At the r²SCAN level, SrIrTlH6 (F-43m) shows a V/N of 13.3 Å3/atom.
At the r²SCAN level, NaSc2Ti4Nb4N11 (P-3m1) shows a V/N of 10.5 Å3/atom.
According to r²SCAN, Ti7N8 (R-3m) has a V/N of 9.5 Å3/atom.
At the GGA-PBEsol level, Y7Zr8N16 (R-3m) shows a V/N of 12.9 Å3/atom.
At the r2SCAN+rVV10 level, ordered Mg0.125Zn0.875Se (F-43m) shows a V/N of 22.9 Å3/atom.
At the GGA-PBEsol level, CePt12 (I4/mmm) shows a V/N of 16.5 Å3/atom.
According to r²SCAN, Cu18Au6TlTe (Pmmm) has a V/N of 14.5 Å3/atom.
According to r²SCAN, HoCuO2 (P2_1/c) has a V/N of 13.5 Å3/atom.
At the GGA-PBEsol level, Ti5Pd25Te8 (I4/m) shows a V/N of 19.4 Å3/atom.
According to r²SCAN, Bi12CdO20 (I23) has a V/N of 15.9 Å3/atom.
At the r²SCAN level, Hf2SbN (P63/mmc) shows a V/N of 16.8 Å3/atom.
According to r²SCAN, Cu3Se8 (R-3) has a V/N of 20.6 Å3/atom.